Computed values

Within HSE06 (relaxed in HSE06), the O-site F dopant in a-InGaZnO4 (270 K/ps quench) (EF at the conduction band edge, referenced to half the total energies of F2 and O2) (remark: a learned potential made the glass; not checked against measurements) is found to have a standard deviation of the formation energy over sites, charge state +1 of 0.36 eV.
Within DD-PBE0, oxygen vacancy in amorphous mixed In–Zn oxide, metal ratio In:Zn = 2:1 (EF at the CBM, referenced to ½O2) (remark: a learned potential made the glass; not checked against measurements; some of its traps are shallow in r2SCAN, and may ionise in a larger cell) is found to have a standard deviation of the formation energy over sites, charge state 0 of 0.42 eV.
Within r2SCAN meta-GGA, substitutional N at the O site in a-InGaZnO with In:Ga:Zn = 4:1:1 (EF at the conduction band edge, referenced to half the total energies of N2 and O2) (remark: a learned potential made the glass; not checked against measurements, and a related check on crystals missed) is found to have a standard deviation of the formation energy over sites, charge state +1 of 0.36 eV and a standard deviation of the formation energy over sites, charge state -1 of 0.22 eV.
Within HISS, an O vacancy holding one H in amorphous In-Ga oxide (In:Ga = 3:1) (Fermi level at the conduction band minimum, against ½O2 and ½H2) (remark: a learned potential made the glass; not checked against measurements) is found to have a standard deviation of the formation energy over sites, charge state +1 of 0.44 eV.
N-doped amorphous In-Ga-O (one N_O, In:Ga = 1:2) (EF at the conduction band edge, referenced to half the total energies of N2 and O2) was studied in HSE06 hybrid DFT (remark: a learned potential made the glass; not checked against measurements, and a related check on crystals missed; a single hole may be bound too weakly), where its standard deviation of the formation energy over sites, charge state 0 equals 0.33 eV.
Within HSE06 hybrid DFT, V_O in amorphous In-Ga-Zn-O (In:Ga:Zn = 3:2:1 at. ratio) (EF at the CBM, referenced to ½O2) (remark: a learned potential made the glass; not checked against measurements; some of its traps are shallow in r2SCAN, and may ionise in a larger cell) is found to have a standard deviation of the formation energy over sites, charge state 0 of 0.39 eV.
Within DD-PBE0, Cl-doped amorphous In-Zn-O (one Cl_O, In:Zn = 5:1) (EF at the conduction band edge, referenced to half the total energies of Cl2 and O2) (remark: a learned potential made the glass; not checked against measurements; some sites trap no further electrons) is found to have a standard deviation of the formation energy over sites, charge state +1 of 0.25 eV.
H interstitial in 1:4:1 (In:Ga:Zn) amorphous In-Ga-Zn oxide (EF at the CBM, referenced to ½H2) was studied in HSE06 (relaxed in HSE06) (remark: a learned potential made the glass; not checked against measurements), where its standard deviation of the formation energy over sites, charge state +1 equals 0.27 eV and its SD over sites of the formation energy E_f in the -1 charge state (non-hydride configurations excluded at -1) equals 0.41 eV.
Within DD-PBE0, N on O's site in amorphous In-Zn oxide (In:Zn = 1:5) (Fermi level at the conduction band minimum, against ½N2 and ½O2) (remark: a learned potential made the glass; not checked against measurements, and a related check on crystals missed) is found to have a standard deviation of the formation energy over sites, charge state +1 of 0.40 eV and a standard deviation of the formation energy over sites, charge state -1 of 0.22 eV.
substitutional N at the O site in a-InGaZnO with In:Ga:Zn = 1:1:2 (EF at the conduction band edge, referenced to half the total energies of N2 and O2) was studied in HSE06 hybrid DFT (remark: a learned potential made the glass; not checked against measurements, and a related check on crystals missed), where its standard deviation of the formation energy over sites, charge state +1 equals 0.52 eV and its standard deviation of the formation energy over sites, charge state -1 equals 0.28 eV.
V_O in amorphous In-Ga-Zn-O (In:Ga:Zn = 4:2:3 at. ratio) (EF at the CBM, referenced to ½O2) was studied in HSE06 (relaxed in HSE06) (remark: a learned potential made the glass; not checked against measurements; some of its traps are shallow in r2SCAN, and may ionise in a larger cell), where its standard deviation of the formation energy over sites, charge state 0 equals 0.33 eV.
interstitial hydrogen in amorphous indium gallium oxide (In:Ga = 1:5) (EF at the CBM, referenced to ½H2) was studied in r2SCAN meta-GGA (remark: a learned potential made the glass; not checked against measurements; some of its traps are shallow in r2SCAN, and may ionise in a larger cell), where its standard deviation of the formation energy over sites, charge state -1 equals 0.34 eV.
an O vacancy in amorphous In-Ga-Zn oxide (In:Ga:Zn = 5:1:6) (Fermi level at the conduction band minimum, against ½O2) was studied in HSE06 (relaxed in HSE06) (remark: a learned potential made the glass; not checked against measurements), where its standard deviation of the formation energy over sites, charge state +2 equals 0.60 eV.
an O vacancy in amorphous In-Ga oxide (In:Ga = 2:1) (Fermi level at the conduction band minimum, against ½O2) was studied in r2SCAN meta-GGA (remark: a learned potential made the glass; not checked against measurements), where its standard deviation of the formation energy over sites, charge state +2 equals 0.61 eV.
interstitial fluorine in amorphous indium gallium oxide (In:Ga = 1:1) (EF at the CBM, referenced to ½F2) was studied in r2SCAN meta-GGA (remark: a learned potential made the glass; not checked against measurements), where its standard deviation of the formation energy over sites, charge state -1 equals 0.15 eV.
Within DD-PBE0, an O vacancy holding two H in amorphous In-Ga-Zn oxide (In:Ga:Zn = 1:1:4) (Fermi level at the conduction band minimum, against ½O2 and ½H2) (remark: a learned potential made the glass; not checked against measurements) is found to have a standard deviation of the formation energy over sites, charge state +2 of 0.33 eV and a standard deviation of the formation energy over sites, charge state 0 of 0.42 eV.
interstitial H in amorphous In2O3 (Fermi level at the conduction band minimum, against ½H2) was studied in HSE06 hybrid DFT (remark: a learned potential made the glass; not checked against measurements), where its standard deviation of the formation energy over sites, charge state +1 equals 0.24 eV and its SD over sites of the formation energy E_f in the -1 charge state (non-hydride configurations excluded at -1) equals 0.30 eV.
V_O in amorphous In-Ga-Zn-O (In:Ga:Zn = 10:1:1 at. ratio) (EF at the CBM, referenced to ½O2) was studied in DD-PBE0 (remark: a learned potential made the glass; not checked against measurements), where its standard deviation of the formation energy over sites, charge state +2 equals 0.65 eV.
Within HSE06 hybrid DFT, interstitial Cl in amorphous In-Zn oxide (In:Zn = 1:1) (Fermi level at the conduction band minimum, against ½Cl2) (remark: a learned potential made the glass; not checked against measurements) is found to have a standard deviation of the formation energy over sites, charge state -1 of 0.34 eV.
interstitial hydrogen in amorphous gallium zinc oxide (Ga:Zn = 5:1) (EF at the CBM, referenced to ½H2) was studied in DD-PBE0 (remark: a learned potential made the glass; not checked against measurements), where its standard deviation of the formation energy over sites, charge state +1 equals 0.22 eV and its SD over sites of the formation energy E_f in the -1 charge state (non-hydride configurations excluded at -1) equals 0.32 eV.
substitutional Cl at the O site in a-InGaZnO with In:Ga:Zn = 1:3:2 (EF at the conduction band edge, referenced to half the total energies of Cl2 and O2) was studied in DD-PBE0 (remark: a learned potential made the glass; not checked against measurements), where its standard deviation of the formation energy over sites, charge state +1 equals 0.30 eV.
Within HISS, interstitial H in amorphous Ga-Zn oxide (Ga:Zn = 1:5) (Fermi level at the conduction band minimum, against ½H2) (remark: a learned potential made the glass; not checked against measurements) is found to have a standard deviation of the formation energy over sites, charge state +1 of 0.30 eV and a SD over sites of the formation energy E_f in the -1 charge state (non-hydride configurations excluded at -1) of 0.36 eV.
a single N-for-O substitution in amorphous-phase Ga2O3 (EF at the conduction band edge, referenced to half the total energies of N2 and O2) was studied in r2SCAN meta-GGA (remark: a learned potential made the glass; not checked against measurements, and a related check on crystals missed; a single hole may be bound too weakly), where its standard deviation of the formation energy over sites, charge state 0 equals 0.20 eV.
Within HSE06 (relaxed in HSE06), two H sitting in one O vacancy of amorphous Ga-Zn oxide having Ga:Zn = 1:2 (EF at the conduction band edge, referenced to half the total energies of O2 and H2) (remark: a learned potential made the glass; not checked against measurements) is found to have a standard deviation of the formation energy over sites, charge state +2 of 0.62 eV and a standard deviation of the formation energy over sites, charge state 0 of 0.39 eV.
Within r2SCAN meta-GGA, interstitial F in amorphous In-Ga-Zn oxide (In:Ga:Zn = 2:2:1) (Fermi level at the conduction band minimum, against ½F2) (remark: a learned potential made the glass; not checked against measurements) is found to have a standard deviation of the formation energy over sites, charge state -1 of 0.34 eV.
an O vacancy holding two H in amorphous In-Zn oxide (In:Zn = 1:2) (Fermi level at the conduction band minimum, against ½O2 and ½H2) was studied in HSE06 hybrid DFT (remark: a learned potential made the glass; not checked against measurements), where its standard deviation of the formation energy over sites, charge state +2 equals 0.29 eV and its standard deviation of the formation energy over sites, charge state 0 equals 0.57 eV.
Within r2SCAN meta-GGA, the V_O+H complex in a-GaZnO with Ga:Zn = 2:1 (EF at the conduction band edge, referenced to half the total energies of O2 and H2) (remark: a learned potential made the glass; not checked against measurements; some of its traps are shallow in r2SCAN, and may ionise in a larger cell) is found to have a standard deviation of the formation energy over sites, charge state -1 of 0.44 eV.
Within r2SCAN meta-GGA, Cl on O's site in amorphous In-Ga-Zn oxide (In:Ga:Zn = 2:1:2) (Fermi level at the conduction band minimum, against ½Cl2 and ½O2) (remark: a learned potential made the glass; not checked against measurements) is found to have a standard deviation of the formation energy over sites, charge state +1 of 0.42 eV.
H interstitial in 5:1:3 (In:Ga:Zn) amorphous In-Ga-Zn oxide (EF at the CBM, referenced to ½H2) was studied in r2SCAN meta-GGA (remark: a learned potential made the glass; not checked against measurements), where its standard deviation of the formation energy over sites, charge state +1 equals 0.25 eV and its SD over sites of the formation energy E_f in the -1 charge state (non-hydride configurations excluded at -1) equals 0.21 eV.